## Ba3ZnHgP4 (No. 8)
DFT-PBEsol results
Voigt–Reuss–Hill shear modulus: 29.78 GPa
isotropic Young's modulus in the Voigt–Reuss–Hill (VRH) scheme: 74.89 GPa
max. Γ phonon freq. (computed cell): 414.7 cm⁻¹
ΔH_mix relative to Ba3Zn2P4 (C2/m) and Ba3Hg2P4 (C2/m): 9.820 meV per atom
Poisson's ratio (Hill): 0.257
polycrystalline longitudinal sound velocity: 3.991 km s⁻¹

## BN (boron nitride) (No. 187)
r²SCAN+rVV10 results
Voigt–Reuss–Hill shear modulus: 102.8 GPa
isotropic Young's modulus in the Voigt–Reuss–Hill (VRH) scheme: 250.8 GPa
elastic stiffness constant C11: 936.3 GPa
elastic stiffness constant C12: 206.9 GPa
elastic stiffness constant C13: -1.02 GPa
elastic stiffness constant C33: 42.49 GPa
measured: BN (cubic, F-43m): shear modulus 405 GPa (polycrystal, 298 K); BN (α, P63/mmc): Young's modulus 84.83 GPa (ceramic, 298 K, hot-pressed, parallel to pressing direction)

## ordered Cd0.2Zn0.8S0.4Se0.6 (No. 44)
PET-OMat-S (machine-learned potential) results
Voigt–Reuss–Hill shear modulus: 25.94 GPa
isotropic Young's modulus in the Voigt–Reuss–Hill (VRH) scheme: 67.63 GPa
Poisson's ratio (Hill): 0.303
polycrystalline longitudinal sound velocity: 4.377 km s⁻¹
v_t (polycrystal): 2.325 km s⁻¹
Debye temperature (elastic): 270.6 K

## ordered In0.125Ga0.125Al0.75N (No. 156)
PET-OMat-S (machine-learned potential) results
Voigt–Reuss–Hill shear modulus: 106.2 GPa
isotropic Young's modulus in the Voigt–Reuss–Hill (VRH) scheme: 265.5 GPa
elastic stiffness constant C11: 330.2 GPa
elastic stiffness constant C12: 115.8 GPa
elastic stiffness constant C13: 90.30 GPa
elastic stiffness constant C33: 342.4 GPa

## RuCoNiAl (No. 119)
MACE-MPA-0 (machine-learned potential) results
Voigt–Reuss–Hill shear modulus: 57.94 GPa
isotropic Young's modulus in the Voigt–Reuss–Hill (VRH) scheme: 157.8 GPa
elastic stiffness constant C11: 233.5 GPa
elastic stiffness constant C12: 185.4 GPa
elastic stiffness constant C13: 162.9 GPa
elastic stiffness constant C33: 223.5 GPa

## K2H4CdCr2O10 (No. 2)
PET-MAD-S 1.6 (machine-learned potential) results
Voigt–Reuss–Hill shear modulus: 16.45 GPa
isotropic Young's modulus in the Voigt–Reuss–Hill (VRH) scheme: 43.05 GPa
Poisson's ratio (Hill): 0.308

## CaAg2SnS4 (I-42m)
MACE-MPA-0+D3(BJ) (machine-learned potential) results
remark: doubtful: it relaxed to a cell whose proportions differ from the given one's by over 8%
Voigt–Reuss–Hill shear modulus: 7.53 GPa
isotropic Young's modulus in the Voigt–Reuss–Hill (VRH) scheme: 21.30 GPa
elastic stiffness constant C11: 74.17 GPa
elastic stiffness constant C12: 60.75 GPa
elastic stiffness constant C13: 45.14 GPa
elastic stiffness constant C33: 35.57 GPa

## HfIrGa5 (No. 123)
SevenNet-l3i5 (machine-learned potential) results
remark: doubtful: it relaxed to a cell whose proportions differ from the given one's by over 8%
Voigt–Reuss–Hill shear modulus: 18.95 GPa
isotropic Young's modulus in the Voigt–Reuss–Hill (VRH) scheme: 53.70 GPa
elastic stiffness constant C11: 154.5 GPa
elastic stiffness constant C12: 60.35 GPa
elastic stiffness constant C13: 100.2 GPa
elastic stiffness constant C33: 144.9 GPa

## Ba2ScO4 (I4/mmm)
MACE-MPA-0 (machine-learned potential) results
Voigt–Reuss–Hill shear modulus: 38.64 GPa
isotropic Young's modulus in the Voigt–Reuss–Hill (VRH) scheme: 100.6 GPa
elastic stiffness constant C11: 161.2 GPa
elastic stiffness constant C12: 54.32 GPa
elastic stiffness constant C13: 52.04 GPa
elastic stiffness constant C33: 127.6 GPa

## Ti3WNi2 (P4/mmm)
EAM (force field) results
remark: doubtful: it relaxed to a cell whose proportions differ from the given one's by over 8%
Voigt–Reuss–Hill shear modulus: 59.13 GPa
isotropic Young's modulus in the Voigt–Reuss–Hill (VRH) scheme: 156.8 GPa
elastic stiffness constant C11: 198.7 GPa
elastic stiffness constant C12: 127.6 GPa
elastic stiffness constant C13: 131.6 GPa
elastic stiffness constant C33: 175.9 GPa

## Na2MnH6 (No. 225)
DFT (LDA) results
Voigt–Reuss–Hill shear modulus: 15.56 GPa
isotropic Young's modulus in the Voigt–Reuss–Hill (VRH) scheme: 39.07 GPa
elastic stiffness constant C11: 45.82 GPa
elastic stiffness constant C12: 16.96 GPa
elastic stiffness constant C44: 16.37 GPa
max. Γ phonon freq. (computed cell): 1760 cm⁻¹

## Sc5InSb2Te4 (No. 1)
SevenNet-l3i5 (machine-learned potential) results
Voigt–Reuss–Hill shear modulus: 21.71 GPa
isotropic Young's modulus in the Voigt–Reuss–Hill (VRH) scheme: 56.68 GPa
max. Γ phonon freq. (computed cell): 193.9 cm⁻¹
ΔH_mix relative to Sc3SbTe2 (C2/c) and In3SbTe2 (C2/c): 12.19 meV per atom
Poisson's ratio (Hill): 0.305
polycrystalline longitudinal sound velocity: 3.712 km s⁻¹

## ZrSe (P63/mmc)
PET-OMat-S (machine-learned potential) results
Voigt–Reuss–Hill shear modulus: 85.76 GPa
isotropic Young's modulus in the Voigt–Reuss–Hill (VRH) scheme: 208.5 GPa
elastic stiffness constant C11: 203.1 GPa
elastic stiffness constant C12: 75.03 GPa
elastic stiffness constant C13: 74.39 GPa
elastic stiffness constant C33: 251.8 GPa

## H2HgNCl (No. 51)
rev-vdW-DF2 results
Voigt–Reuss–Hill shear modulus: 10.63 GPa
isotropic Young's modulus in the Voigt–Reuss–Hill (VRH) scheme: 28.99 GPa
Poisson's ratio (Hill): 0.363

## ordered WGe0.75Si1.25 (No. 38)
PET-OMat-S (machine-learned potential) results
Voigt–Reuss–Hill shear modulus: 143.0 GPa
isotropic Young's modulus in the Voigt–Reuss–Hill (VRH) scheme: 345.1 GPa
Poisson's ratio (Hill): 0.207

## Ti3Ni13 (P-6m2)
DFT (r2SCAN) results
remark: doubtful
Voigt–Reuss–Hill shear modulus: 91.41 GPa
isotropic Young's modulus in the Voigt–Reuss–Hill (VRH) scheme: 239.5 GPa
elastic stiffness constant C11: 348.2 GPa
elastic stiffness constant C12: 154.3 GPa
elastic stiffness constant C13: 125.5 GPa
elastic stiffness constant C33: 383.5 GPa

## WInO4 (No. 88)
CHGNet 0.3.0 (machine-learned potential) results
Voigt–Reuss–Hill shear modulus: 44.54 GPa
isotropic Young's modulus in the Voigt–Reuss–Hill (VRH) scheme: 121.2 GPa
elastic stiffness constant C11: 159.9 GPa
elastic stiffness constant C12: 127.7 GPa
elastic stiffness constant C13: 121.8 GPa
elastic stiffness constant C33: 270.2 GPa

## MgAlGaO4 (Imma)
DFT-PBEsol results
Voigt–Reuss–Hill shear modulus: 88.33 GPa
isotropic Young's modulus in the Voigt–Reuss–Hill (VRH) scheme: 228.5 GPa
ΔH_mix relative to MgAl2O4 (Fd-3m) and MgGa2O4 (Fd-3m): 7.097 meV per atom
Poisson's ratio (Hill): 0.294
polycrystalline longitudinal sound velocity: 8.292 km s⁻¹
v_t (polycrystal): 4.482 km s⁻¹

## K2Na2ThO4 (No. 12)
DFT-PBEsol results
Voigt–Reuss–Hill shear modulus: 23.77 GPa
isotropic Young's modulus in the Voigt–Reuss–Hill (VRH) scheme: 60.62 GPa
Poisson's ratio (Hill): 0.275
polycrystalline longitudinal sound velocity: 4.262 km s⁻¹
v_t (polycrystal): 2.374 km s⁻¹

## LaScPd5PtSi (Cm)
SevenNet-l3i5 (machine-learned potential) results
Voigt–Reuss–Hill shear modulus: 26.49 GPa
isotropic Young's modulus in the Voigt–Reuss–Hill (VRH) scheme: 74.50 GPa
max. Γ phonon freq. (computed cell): 396.4 cm⁻¹
Poisson's ratio (Hill): 0.406
polycrystalline longitudinal sound velocity: 4.162 km s⁻¹
v_t (polycrystal): 1.656 km s⁻¹

## Li4BaBiSb (No. 10)
PET-OMAD-S+D3(BJ) (machine-learned potential) results
Voigt–Reuss–Hill shear modulus: 23.50 GPa
isotropic Young's modulus in the Voigt–Reuss–Hill (VRH) scheme: 56.00 GPa
max. Γ phonon freq. (computed cell): 404.6 cm⁻¹
ΔH_mix relative to Li4BaBi2 (R-3m) and Li4BaSb2 (R-3m): 0.600 meV per atom
Poisson's ratio (Hill): 0.192
polycrystalline longitudinal sound velocity: 3.464 km s⁻¹

## ScCo2Sn (No. 123)
MACE-MPA-0 (machine-learned potential) results
Voigt–Reuss–Hill shear modulus: 55.17 GPa
isotropic Young's modulus in the Voigt–Reuss–Hill (VRH) scheme: 143.1 GPa
elastic stiffness constant C11: 194.4 GPa
elastic stiffness constant C12: 75.45 GPa
elastic stiffness constant C13: 89.78 GPa
elastic stiffness constant C33: 161.3 GPa

## IrRh2In4 (No. 166)
MACE-MPA-0 (machine-learned potential) results
Voigt–Reuss–Hill shear modulus: 49.86 GPa
isotropic Young's modulus in the Voigt–Reuss–Hill (VRH) scheme: 130.5 GPa
elastic stiffness constant C11: 190.9 GPa
elastic stiffness constant C12: 88.08 GPa
elastic stiffness constant C13: 68.52 GPa
elastic stiffness constant C33: 193.8 GPa

## Cs2PdH4 (No. 139)
DFT (r2SCAN) results
Voigt–Reuss–Hill shear modulus: 4.93 GPa
isotropic Young's modulus in the Voigt–Reuss–Hill (VRH) scheme: 13.05 GPa
elastic stiffness constant C11: 15.85 GPa
elastic stiffness constant C12: 9.37 GPa
elastic stiffness constant C13: 9.53 GPa
elastic stiffness constant C33: 24.71 GPa

## BaSr2RhO5 (No. 71)
DFT-PBEsol results
remark: doubtful
Voigt–Reuss–Hill shear modulus: 57.65 GPa
isotropic Young's modulus in the Voigt–Reuss–Hill (VRH) scheme: 149.1 GPa
Poisson's ratio (Hill): 0.293
polycrystalline longitudinal sound velocity: 5.626 km s⁻¹
v_t (polycrystal): 3.044 km s⁻¹
Debye temperature (elastic): 412.9 K

## AgIn4AlTe8 (No. 111)
DFT (LDA) results
Voigt–Reuss–Hill shear modulus: 16.08 GPa
isotropic Young's modulus in the Voigt–Reuss–Hill (VRH) scheme: 41.99 GPa
elastic stiffness constant C11: 50.38 GPa
elastic stiffness constant C12: 28.63 GPa

## HfZrMo (No. 107)
MACE-MPA-0 (machine-learned potential) results
Voigt–Reuss–Hill shear modulus: 31.04 GPa
isotropic Young's modulus in the Voigt–Reuss–Hill (VRH) scheme: 85.52 GPa
elastic stiffness constant C11: 185.9 GPa
elastic stiffness constant C12: 91.31 GPa
elastic stiffness constant C13: 86.53 GPa
elastic stiffness constant C33: 153.8 GPa

## Ca2CdI6 (No. 162)
MACE-MPA-0+D3(BJ) (machine-learned potential) results
Voigt–Reuss–Hill shear modulus: 5.86 GPa
isotropic Young's modulus in the Voigt–Reuss–Hill (VRH) scheme: 15.22 GPa
elastic stiffness constant C11: 32.66 GPa
elastic stiffness constant C12: 11.34 GPa
elastic stiffness constant C13: 6.44 GPa
elastic stiffness constant C33: 13.19 GPa

## ordered Ta0.5Nb0.5P (No. 7)
MACE-MPA-0 (machine-learned potential) results
Voigt–Reuss–Hill shear modulus: 122.1 GPa
isotropic Young's modulus in the Voigt–Reuss–Hill (VRH) scheme: 307.8 GPa
Poisson's ratio (Hill): 0.260
polycrystalline longitudinal sound velocity: 6.473 km s⁻¹
v_t (polycrystal): 3.684 km s⁻¹
Debye temperature (elastic): 489.0 K

## ordered VSe0.5S0.5 (No. 26)
PET-OMat-S (machine-learned potential) results
Voigt–Reuss–Hill shear modulus: 55.53 GPa
isotropic Young's modulus in the Voigt–Reuss–Hill (VRH) scheme: 140.3 GPa
max. Γ phonon freq. (computed cell): 360.9 cm⁻¹
ΔH_mix relative to VS (Pnma) and VSe (Pnma): 28.89 meV per atom
Poisson's ratio (Hill): 0.264
polycrystalline longitudinal sound velocity: 5.394 km s⁻¹

## Sc3AsSe (No. 11)
PET-MAD-S 1.6 (machine-learned potential) results
Voigt–Reuss–Hill shear modulus: 37.49 GPa
isotropic Young's modulus in the Voigt–Reuss–Hill (VRH) scheme: 95.91 GPa
Poisson's ratio (Hill): 0.279
polycrystalline longitudinal sound velocity: 5.273 km s⁻¹
v_t (polycrystal): 2.918 km s⁻¹
Debye temperature (elastic): 346.6 K

## ordered Cd0.6Zn0.4Se0.4Te0.6 (No. 160)
MACE-MPA-0 (machine-learned potential) results
Voigt–Reuss–Hill shear modulus: 15.51 GPa
isotropic Young's modulus in the Voigt–Reuss–Hill (VRH) scheme: 41.28 GPa
elastic stiffness constant C11: 65.37 GPa
elastic stiffness constant C12: 29.70 GPa
elastic stiffness constant C13: 25.39 GPa
elastic stiffness constant C33: 74.31 GPa